First-principles data

Q: What does DFT (PBEsol) give for the (010) face of HfTiNbN3 (space group Imm2) (6.5 Å slab)?
A: The work function Φ is 2.66 eV.